First-principles data

With r2SCAN+rVV10, we obtain for BaMoO₃(110) (Pm-3m)/InGaP₂(100) (P-4m2) [zincblende (110)] a shortest nearest-neighbour distance across the interface of 1.96 angstrom and an interface dipole potential step ΔV of -1.24 eV.
With r2SCAN with HSE06 band edges, we obtain for the RhGe–AlN(000-1) interface (remark: this method failed its lab check) a ΦBn of 2.99 eV and a ΦBp of 2.61 eV.
With DFT (r2SCAN), we obtain for Gd on AlGaAs2(110) an interface energy per unit area of -3.21 J/m2.
With r2SCAN+rVV10, we obtain for SrZn₂As₂(0001) (P-3m1)/Ac₂O₃(0001) (P-3m1) an interfacial work of separation of 1.53 J/m2, a shortest nearest-neighbour distance across the interface of 2.05 angstrom and an interface dipole potential step ΔV of 1.97 eV.